First-principles data

DFT-PBEsol gives ordered ZnSe0.25S0.75 [#8] a mixing energy relative to ZnSe and ZnS in the P63mc structure of 8.480 meV per atom.